First-principles data

Crystal & Space group & Method & Result \\
\hline
Na2LiBN2 & C2/m & r²SCAN shifted to the HSE06 gap & direct-transition absorption onset at α = 1 × 10⁴ cm⁻¹ 4.27 eV; computed onset energy in excess of the band gap Eg 1.17 eV; direct-transition absorption onset at α = 10 × 10⁴ cm⁻¹ 5.40 eV; α_dir(589 nm) 0.00 per μm; maximum theoretical PV efficiency for a 0.5-micrometer-thick absorber (direct absorption only) 0.2 % \\
gamma-Zn3(PO4)2 & P21/c & r²SCAN shifted to the HSE06 gap & long-wavelength refractive index 1.64; electronic dielectric constant 2.70; RI at 589 nm 1.66; birefringence in the long-wavelength limit 0.032; birefringence value (Δn) at λ = 589 nm 0.033; Abbe's number 71 \\